Relaxed structures from a DFT study of randomly placed Ag atoms on Ti sites in TiSi2 (Fddd); 11.9 per 100 lattice sites, or 36% of the Ti sites

They can include metastable forms, forms that only their symmetry keeps from distorting, and reference structures, such as a clean host or a free molecule. Many lattices were held, and may come from another functional. Learned potentials proposed many of the starting structures, and made any amorphous part.

A periodic cell (25 Ag, 140 Si and 45 Ti atoms), relaxed in PBEsol with the lattice free:
210
Lattice="-4.7352 -12.4722 4.2586 4.7652 4.2712 13.143 -11.917 8.4036 4.4276" pbc="T T T"
Si -1.2 -0.849 2.141
Si -1.2 -3.476 2.201
Ti -3.538 -2.137 2.211
Si -3.487 0.592 2.232
Si -4.816 -11.162 4.211
Si -4.845 -5.324 4.302
Si -7.195 -1.001 4.298
Si -7.154 1.512 4.347
Si -2.544 1.549 4.3
Si -4.83 2.831 4.258
Ti -7.187 4.187 4.256
Si -9.515 5.444 4.329
Ag -5.095 -8.238 4.413
Ti -2.402 -4.167 4.362
Si -4.692 -2.801 4.382
Si -2.518 -1.427 4.393
Ti -4.813 0.035 4.385
Si -9.49 2.81 4.434
Ag -0.216 -0.056 4.473
Ag -7.204 -3.794 4.622
Ti -5.928 -10.351 6.407
Ag -3.209 -6.232 6.378
Si -5.909 3.555 6.428
Si -8.438 4.99 6.432
Si -3.496 -9.267 6.503
Si -10.698 -7.319 6.501
Ti -8.327 -6.171 6.511
Si -1.012 -4.728 6.465
Ti -10.709 -2.045 6.488
Ti -1.163 -2.028 6.492
Ag -5.952 -1.9 6.542
Si -8.436 -0.75 6.542
Si -3.475 -0.545 6.5
Si -10.875 0.69 6.512
Ti -13.067 2.168 6.5
Si -1.183 3.384 6.549
Ti -10.722 6.339 6.536
Si -8.205 -8.901 6.607
Si -5.785 -5.307 6.601
Si -10.72 -4.808 6.597
Si -8.499 -3.383 6.649
Si -3.474 -3.376 6.57
Si -13.055 -0.827 6.595
Si -1.23 0.841 6.596
Si -5.879 1.041 6.618
Ti -3.551 2.2 6.579
Si -10.778 3.548 6.551
Si -8.495 7.56 6.575
Si -6.122 -7.723 6.719
Ag -8.455 1.942 6.654
Ag 1.25 2.128 6.665
Si -3.999 4.997 6.775
Si -10.872 9.034 6.762
Si -6.937 5.03 8.373
Si -4.923 -9.172 8.531
Si -4.613 -6.706 8.554
Si -7.197 -5.147 8.639
Ag -14.357 -4.146 8.598
Si -11.741 -2.756 8.627
Si -0.081 -1.188 8.575
Si -14.468 -0.958 8.638
Si -14.137 1.471 8.649
Ti -2.43 -8.19 8.68
Si -11.834 -5.565 8.738
Si -2.362 -5.367 8.725
Ti -4.786 -4.061 8.693
Si -2.372 -2.701 8.678
Si -9.574 -1.218 8.708
Ti -2.391 0.05 8.708
Ti -11.924 0.104 8.711
Ti -7.142 0.051 8.704
Si -11.865 2.871 8.739
Ti -9.478 4.194 8.709
Si -11.895 5.447 8.745
Si -9.713 -6.776 8.785
Ti -9.544 -4.039 8.797
Si -7.123 -2.702 8.797
Si -4.723 -1.271 8.772
Si -4.743 1.212 8.756
Si -0.016 1.203 8.837
Si -9.595 1.394 8.832
Si -2.253 2.717 8.781
Si 2.54 2.802 8.813
Ag 0.066 4.21 8.818
Si -9.615 6.993 8.794
Si -7.244 2.675 8.877
Ag -4.591 3.839 9
Ag -7.258 -7.74 9.131
Ag -13.112 -2.177 10.524
Ag -7.925 6.013 10.495
Ag 1.022 -2.164 10.566
Si -1.229 -3.375 10.824
Si -3.502 -7.328 10.879
Ti -1.156 -6.138 10.874
Ag -5.836 -5.861 10.919
Si -3.455 -4.723 10.876
Si -8.232 -4.463 10.917
Si -5.887 -3.065 10.916
Si -10.529 -2.979 10.918
Ti -3.504 -1.962 10.892
Ti -8.251 -1.84 10.909
Si -5.898 -0.565 10.925
Si -1.256 -0.592 10.877
Si -10.627 -0.491 10.932
Si -3.501 0.828 10.93
Si -8.281 0.868 10.872
Si 1.243 0.973 10.91
Si -10.706 4.969 10.862
Si -5.886 7.726 10.943
Si -12.885 0.75 10.997
Ti -5.903 2.126 10.994
Ti -10.668 2.247 10.981
Ti -1.127 2.151 10.973
Si -8.27 3.372 10.987
Si 1.236 3.451 11.035
Si -5.737 4.893 10.979
Si -1.212 5.037 10.984
Ti -3.509 6.345 10.972
Si -10.557 7.474 11.004
Si -3.431 3.386 11.119
Si -8.297 9.245 11.106
Ag -10.755 -5.526 11.225
Si -7.334 -6.705 12.907
Si -14.407 -2.376 12.924
Si -9.388 5.767 12.924
Ti -2.292 -4.026 13.039
Ag -12.151 -3.765 13.011
Si -12.002 -1.083 13.02
Si -7.238 7.053 13.013
Si -2.294 -6.814 13.074
Si -0.025 -5.48 13.059
Si -4.652 -5.114 13.139
Ti -7.048 -3.964 13.103
Si 0.024 -2.854 13.075
Si -9.311 -2.631 13.133
Si -4.708 -2.633 13.09
Si -6.972 -1.262 13.078
Si -2.411 -1.301 13.093
Ti -4.709 0.128 13.109
Ag -0.021 0.2 13.138
Si -2.451 1.498 13.116
Si -11.987 1.663 13.094
Si -9.47 3.22 13.108
Ti -11.896 4.312 13.081
Ti -7.093 4.318 13.146
Si 0.044 5.427 13.079
Si -4.675 5.533 13.06
Si -2.488 7.056 13.114
Ti -4.767 8.392 13.126
Si -9.311 -5.186 13.155
Ag -9.417 0.327 13.159
Si -7.031 1.591 13.151
Si 2.379 1.604 13.175
Si -4.727 2.938 13.189
Si 0.013 3.004 13.193
Ti -2.337 4.242 13.178
Ti 2.376 4.26 13.17
Ti -9.544 8.458 13.191
Si -7.157 9.728 13.198
Si -1.188 -7.525 15.221
Ti -3.539 -6.117 15.223
Si -5.941 -4.918 15.185
Si -1.159 -4.832 15.198
Si -3.5 -3.304 15.194
Ti -10.738 -1.973 15.19
Ti -1.113 -2.036 15.225
Si -13.007 -0.51 15.244
Si -5.904 0.852 15.226
Si -10.706 3.381 15.197
Ag -1.239 6.155 15.18
Ag -5.731 6.386 15.181
Si -8.261 -3.318 15.276
Ti -5.914 -1.888 15.298
Si -8.315 -0.612 15.271
Si -3.46 -0.615 15.257
Si -10.742 0.858 15.313
Ti -8.312 2.231 15.324
Si -1.162 3.234 15.343
Si -5.924 3.403 15.322
Si -3.531 4.75 15.31
Si -8.188 5.095 15.33
Si -3.536 7.927 15.266
Si -5.921 9.302 15.28
Si 1.162 -3.421 15.424
Si 1.236 -0.717 15.364
Si -1.213 0.706 15.42
Ti -3.522 2.111 15.361
Si -8.681 7.588 15.447
Ti -8.343 10.523 15.405
Si -2.492 -5.562 17.445
Ag -4.775 -4.072 17.416
Si -7.199 -2.691 17.418
Si -2.39 -2.345 17.384
Si -9.652 -1.323 17.408
Si -9.625 1.342 17.444
Ag -7.256 8.574 17.399
Si -4.744 -1.251 17.454
Ti -11.924 0.144 17.461
Ag -7.14 0.204 17.453
Si -4.768 1.702 17.496
Si -7.058 3.064 17.465
Ag -9.517 4.081 17.527
Ti -4.774 4.399 17.48
Si -7.123 5.696 17.495
Si -9.756 6.888 17.537
Si -7.255 11.406 17.545
Si -10.741 -0.643 19.541
Ti -8.331 -1.886 19.584
Si -8.346 0.916 19.652
Ti -10.678 2.212 19.663

A periodic cell (25 Ag, 140 Si and 45 Ti atoms), relaxed in PBEsol with the lattice free:
210
Lattice="-11.8866 -4.2073 0.0514 2.3394 -12.6246 8.7912 -2.3933 8.3129 13.0522" pbc="T T T"
Si -1.146 -3.219 2.077
Si -8.377 -4.889 2.237
Si -10.673 -3.457 2.228
Ti -8.277 -2.15 2.236
Ti -3.527 -2.042 2.188
Si -1.154 -0.735 2.218
Ti -10.651 -6.305 2.276
Si -5.891 -3.322 2.258
Si -5.887 -0.837 2.278
Si -4.465 -5.394 4.201
Si -2.663 -7.135 4.321
Si -2.334 1.377 4.32
Ti -9.549 -8.455 4.432
Si -7.186 -7.005 4.397
Si -9.437 -5.508 4.371
Si -0.037 -5.53 4.433
Ti -7.004 -4.275 4.389
Ti -11.816 -4.21 4.411
Ag -2.185 -3.826 4.369
Si -9.454 -2.921 4.375
Si -4.757 -2.817 4.414
Si 0.146 -2.694 4.418
Si -11.822 -1.452 4.356
Si -7.063 -1.405 4.423
Si -2.31 -1.143 4.374
Ti -4.685 -0.032 4.358
Ag -5.046 -8.661 4.883
Si -1.122 0.754 6.441
Si -1.163 3.245 6.407
Si -8.284 -3.364 6.5
Ti -10.646 -2.13 6.547
Si -8.25 -0.901 6.546
Si -3.548 -0.877 6.494
Si -5.718 0.603 6.545
Ti -3.516 2.141 6.504
Si -8.537 -11.883 6.585
Ti -10.796 -10.518 6.611
Si -8.46 -9.23 6.641
Si 1.016 -9.096 6.579
Si -10.9 -7.815 6.579
Si -1.224 -7.722 6.601
Ag -8.659 -6.53 6.588
Si -10.813 -4.934 6.602
Si -1.243 -4.893 6.624
Si -3.492 -3.396 6.64
Ti -5.873 -2.185 6.609
Ti -1.158 -2.083 6.612
Si -3.543 -9.491 6.699
Si -6.067 -7.12 6.689
Ag -6.114 -10.552 6.784
Ag -3.478 -6.384 6.775
Si -6.253 -4.751 7.055
Ag -2.352 0.144 8.549
Ag -11.943 0.297 8.498
Ti -4.792 4.179 8.64
Si -0.007 -9.802 8.746
Si -0.042 -7.1 8.739
Ag -9.669 -3.943 8.702
Si -11.936 -2.53 8.724
Si -9.472 -1.107 8.665
Si -4.827 -1.13 8.737
Ti -7.118 0.053 8.687
Si -9.368 1.513 8.679
Si -4.84 1.468 8.669
Si -2.389 3.117 8.688
Si -7.246 -14.1 8.812
Si -2.258 -13.875 8.812
Ti -9.551 -12.691 8.789
Ti 0.017 -12.578 8.795
Si -7.323 -11.415 8.817
Si -2.269 -11.204 8.82
Si -9.543 -9.803 8.786
Si -4.776 -9.668 8.838
Ti -2.433 -8.469 8.785
Ti -7.187 -8.415 8.787
Si -4.782 -7.276 8.808
Si -11.707 -5.749 8.85
Ti 0.007 -4.275 8.799
Si -2.142 -2.872 8.798
Si -7.142 -2.594 8.75
Si -7.114 2.74 8.778
Si -9.506 -15.515 8.877
Ag -4.656 -12.625 8.881
Si -2.291 -5.538 8.864
Si -9.561 -7.236 8.961
Si -7.419 -5.797 8.985
Ag -4.584 -3.83 9.023
Si -0.986 -0.599 10.723
Ti -8.461 -2.082 10.847
Si -10.779 -0.74 10.826
Si -3.559 0.803 10.833
Si -3.527 3.417 10.829
Si -5.874 5.215 10.766
Ti -8.349 -10.671 10.943
Ti -3.571 -10.604 10.923
Ti 1.185 -10.555 10.925
Si -1.188 -9.248 10.934
Si 1.141 -7.792 10.878
Ti -1.228 -6.466 10.944
Ag -3.339 -1.985 10.926
Si -6.099 -0.898 10.918
Si -8.423 0.681 10.895
Ti -10.684 2.017 10.908
Ti -1.264 2.097 10.857
Si -8.413 3.426 10.877
Si -8.324 -13.449 10.973
Si -6.008 -11.972 10.983
Si -1.173 -11.906 10.962
Si -10.732 -9.503 10.967
Si -5.975 -9.494 10.962
Si -3.472 -7.934 11.046
Ag -5.879 -6.722 11.029
Si -3.586 -5.251 10.969
Si -8.304 -4.723 10.99
Si -1.222 -3.809 10.984
Si -6.215 -3.472 10.985
Si -10.8 -3.243 10.985
Si -12.906 0.567 11.046
Ag -3.265 6.27 11.037
Si -8.342 -8.055 11.1
Ag -5.971 2.142 11.091
Ag -10.712 -6.713 11.253
Si -4.709 -11.453 13.009
Si -4.839 -2.976 13.008
Ti -4.8 -0.104 13.009
Si -2.452 1.248 12.996
Ag -7.181 4.33 12.951
Si -4.726 5.492 13.016
Si -9.494 -11.592 13.05
Si -7.153 -9.943 13.123
Si -2.394 -9.898 13.103
Ti -0.005 -8.485 13.098
Si -2.46 -7.126 13.14
Si -0.231 -5.662 13.09
Si -9.494 -5.469 13.121
Ti -2.49 -4.375 13.089
Ti -11.927 -4.284 13.106
Si -9.605 -2.991 13.091
Si -7.145 -1.44 13.07
Si -7.208 1.065 13.089
Si -11.97 1.373 13.137
Si -9.614 2.841 13.065
Ti -11.872 4.076 13.105
Ti -2.421 4.093 13.072
Si -9.615 5.437 13.08
Ti -7.12 -12.739 13.155
Ti -4.831 -8.564 13.157
Si -7.226 -7.339 13.201
Si -4.776 -5.755 13.204
Si -0.315 -2.916 13.151
Si -12.094 -1.62 13.183
Si -2.392 -1.27 13.182
Ag -9.726 -0.28 13.181
Si -2.325 7.079 13.198
Ag -9.842 -8.533 13.343
Si -4.656 2.626 13.26
Ag -7.078 -4.438 13.466
Si -3.652 -3.503 15.13
Si -5.823 3.647 15.137
Si -8.156 -11.796 15.249
Ag -5.655 -10.653 15.186
Ag -10.752 -10.582 15.18
Si -3.48 -9.166 15.225
Si -1.289 -7.775 15.232
Ag -8.376 2.052 15.191
Si -8.256 -9.194 15.289
Si -5.994 -7.647 15.328
Ti -8.407 -6.414 15.31
Ti -3.612 -6.42 15.333
Si -10.728 -5.035 15.296
Si -1.421 -4.927 15.345
Ti -6.031 -2.264 15.258
Ti -10.761 -2.207 15.314
Ti -1.291 -2.213 15.292
Si -3.68 -1.039 15.272
Si -13.07 -0.746 15.302
Si -6.131 0.382 15.276
Si -1.127 0.481 15.291
Si -10.801 0.576 15.34
Si -8.48 -3.508 15.389
Si -8.326 -1.002 15.378
Ag -3.422 1.753 15.383
Si -10.813 -7.512 15.463
Si -5.975 -5.163 15.508
Ag -4.561 -4.243 17.326
Si -0.182 -6.966 17.379
Si -11.997 -5.542 17.42
Si -4.883 -1.316 17.431
Ti -7.246 -8.475 17.516
Si -4.867 -7.385 17.485
Si -9.531 -7.129 17.5
Ti -0.057 -4.338 17.49
Si -7.199 -3.161 17.471
Si -11.995 -2.922 17.484
Si -2.319 -2.833 17.491
Si -9.697 -1.529 17.502
Ti -2.52 -0.084 17.456
Si -9.557 -9.627 17.57
Si -7.352 -5.753 17.592
Si -2.374 -5.75 17.551
Ti -9.589 -4.312 17.565
Si -5.929 -3.742 19.53
Ag -10.948 -6.482 19.576
Si -1.366 -3.585 19.618
Ti -3.655 -2.213 19.61
Si -10.597 -9.331 19.721
Si -8.287 -7.861 19.74
Ti -6.035 -6.39 19.716
Si -3.716 -4.952 19.693
Si -8.418 -5.173 19.753

A periodic cell (25 Ag, 140 Si and 45 Ti atoms), relaxed in PBEsol with the lattice free:
210
Lattice="-11.9397 0.0473 -4.3794 -2.3389 -12.502 8.7591 -2.4073 8.3218 13.1009" pbc="T T T"
Ag -11.079 -1.909 -2.221
Si -10.863 1 -2.174
Si -8.204 -0.524 -1.997
Si -11.943 -5.412 -0.097
Si -9.509 1.188 -0.072
Si -7.258 -3.093 0.043
Si -9.645 -1.498 0.016
Ti -11.882 0.045 0.005
Ti -9.561 -4.202 0.054
Si -11.937 -2.852 0.067
Si -4.677 -1.34 0.093
Ti -2.42 0.038 0.058
Ag -7.071 -0.412 0.303
Si -13.228 -4.787 2.128
Ag -6.056 2.02 2.073
Ag -10.836 2.146 2.15
Si -13.085 3.693 2.125
Si -13.133 -7.383 2.203
Ag -10.739 -6.151 2.202
Si -8.303 -4.876 2.237
Si -10.699 -3.275 2.151
Ti -8.347 -2.17 2.237
Ti -13.095 -2.051 2.193
Si -10.699 -0.846 2.215
Si -13.057 0.577 2.166
Si -8.469 0.634 2.165
Si -3.605 0.783 2.215
Si -5.987 -3.433 2.33
Ti -3.57 -2.049 2.267
Si -1.338 -0.552 2.283
Si -5.887 -0.959 2.382
Si -7.205 -7.002 4.322
Ag -12.06 -3.982 4.262
Si -11.894 -1.13 4.329
Si -2.333 1.292 4.292
Si -4.79 2.728 4.34
Ti -11.883 4.142 4.291
Si -11.835 -9.427 4.418
Ti -9.506 -8.344 4.422
Si -11.844 -7.005 4.418
Si -4.763 -5.493 4.394
Ti -7.167 -4.177 4.419
Ti -2.363 -4.131 4.375
Si -9.471 -2.795 4.387
Si -4.751 -2.794 4.428
Si -7.19 -1.332 4.398
Si -2.346 -1.343 4.415
Ti -9.527 0.004 4.373
Ti -4.756 -0.022 4.423
Si -7.135 1.286 4.392
Si -11.93 1.393 4.419
Si -9.518 2.781 4.382
Ti -7.139 4.078 4.367
Si -9.368 -5.655 4.543
Si -10.814 -4.721 6.404
Si -13.085 -0.641 6.441
Ti -10.762 -10.417 6.519
Si -13.101 -8.999 6.536
Si -5.835 -7.348 6.501
Ti -13.091 -6.181 6.493
Si -5.807 -4.748 6.546
Si -8.267 -3.138 6.51
Ti -10.678 -2.017 6.537
Si -8.337 -0.658 6.518
Ti -8.346 2.083 6.526
Ag -3.354 2.065 6.486
Si -10.688 3.458 6.506
Si -12.955 4.789 6.514
Si -8.347 -11.833 6.624
Si -3.678 -8.859 6.63
Si -10.763 -7.616 6.568
Ti -3.531 -6.178 6.574
Si -3.519 -3.38 6.564
Si -13.089 -3.282 6.578
Ti -5.925 -2.017 6.56
Si -3.527 -0.82 6.553
Si -6.062 0.674 6.621
Si -10.726 0.798 6.556
Ti -13.127 2.113 6.56
Si -5.996 3.258 6.562
Si -8.427 4.763 6.597
Ti -10.743 6.273 6.581
Si -8.465 -9.28 6.676
Ag -8.276 -6.139 6.857
Si -14.124 -1.348 8.505
Si -2.255 5.195 8.531
Si -7.006 -11.114 8.59
Ag -6.994 -8.332 8.579
Si -12.109 -5.299 8.564
Ag -9.453 -4.002 8.623
Si -4.726 -9.786 8.704
Si -14.263 -9.61 8.656
Ti -2.356 -8.309 8.732
Si -14.277 -6.938 8.697
Ti -14.349 -4.069 8.68
Ti -4.694 -4.115 8.734
Si -6.937 -2.793 8.727
Si -11.966 -2.653 8.749
Si -2.442 -2.661 8.718
Si -4.676 -1.306 8.68
Si -9.714 -1.091 8.706
Ti -11.97 0.111 8.705
Ti -2.358 0.054 8.688
Si -4.78 1.427 8.665
Si -14.274 1.492 8.733
Si -9.686 1.456 8.708
Si -12.059 2.888 8.721
Si -7.174 2.98 8.664
Ti -4.762 4.129 8.69
Ti -14.387 4.258 8.676
Si -7.215 5.531 8.707
Si -12.144 5.617 8.737
Si -9.384 7.041 8.732
Si -2.497 -11.147 8.798
Si -9.828 -9.749 8.816
Ti -11.93 -8.216 8.755
Si -9.544 -7.244 8.829
Si -4.662 -6.885 8.752
Si -2.426 -5.545 8.758
Si -6.949 -5.301 8.793
Si -2.367 2.77 8.797
Ag -7.352 0.056 8.997
Ag -9.872 4.358 8.964
Ag -10.785 -5.683 10.546
Ag -3.42 5.85 10.613
Ag -8.499 -2.279 10.761
Si -3.593 0.742 10.832
Ti -3.61 -10.342 10.925
Si -5.896 -9.006 10.939
Si -3.566 -7.606 10.901
Si -13.116 -7.368 10.916
Ti -5.975 -6.291 10.89
Si -8.249 -5.033 10.898
Si -3.538 -4.887 10.897
Si -13.287 -4.768 10.943
Si -5.863 -3.539 10.886
Ti -3.575 -2.069 10.872
Ag -13.662 -1.931 10.862
Si -5.76 -0.552 10.895
Si -13.215 0.926 10.887
Ti -6.075 2.112 10.903
Ti -10.848 2.215 10.897
Si -3.615 3.208 10.916
Si -13.195 3.407 10.889
Si -8.35 3.568 10.895
Si -6.05 4.866 10.91
Si -10.814 -8.755 10.994
Si -8.391 -7.507 10.971
Si -11.076 -2.967 10.99
Si -10.806 -0.396 11.011
Ti -8.447 6.235 11.034
Si -8.543 1.148 11.061
Si -10.988 5.283 11.084
Si -6.124 7.489 11.063
Si -6.826 -1.541 12.839
Si -9.628 -5.69 12.896
Si -7.048 -7.233 13.012
Si -4.767 -5.536 13.019
Ti -7.122 -4.17 13.015
Si -4.745 -2.989 13.01
Si -11.957 1.242 13.038
Si -2.649 6.923 12.98
Ti -4.678 -8.359 13.105
Si -14.189 -5.603 13.083
Ti -11.858 -4.213 13.097
Si -11.819 -1.404 13.08
Ag -9.147 -0.485 13.144
Si -7.062 1.052 13.113
Si -4.77 2.948 13.058
Si -4.761 5.609 13.088
Si -11.814 -7.016 13.152
Si -9.52 -3.178 13.154
Ag -4.471 -0.066 13.194
Ti -14.282 0.016 13.179
Si -9.745 2.663 13.2
Si -13.986 -2.613 13.305
Ag -7.253 4.083 13.254
Ag -8.355 -6.301 15.006
Ti -3.566 -6.226 15.234
Si -5.911 -4.954 15.219
Si -3.789 -3.588 15.225
Si -10.673 0.618 15.162
Ti -3.647 2.142 15.249
Si -3.745 4.823 15.248
Si -5.898 -7.474 15.275
Si -10.717 -4.858 15.33
Si -8.354 -3.326 15.261
Ti -10.671 -2.111 15.301
Si -12.979 -0.848 15.288
Ti -8.342 2.023 15.319
Si -12.912 -3.51 15.357
Si -5.985 0.991 15.381
Si -5.986 3.455 15.374
Si -15.392 -5.086 15.452
Ag -15.581 -1.907 15.475
Ag -6.056 -1.807 15.463
Si -3.717 -0.496 15.5
Si -8.486 -0.719 15.561
Si -6.82 -3.622 17.22
Ti -9.434 -4.224 17.513
Si -11.71 -2.752 17.532
Ti -7.139 0.121 17.523
Si -4.725 1.391 17.524
Si -7.395 -5.871 17.564
Ag -14.215 -4.067 17.624
Si -9.558 -1.332 17.619
Si -4.78 -1.163 17.618
Ag -4.232 -3.845 17.759
Ag -7.855 -2.34 19.205
Si -5.869 -4.01 19.717
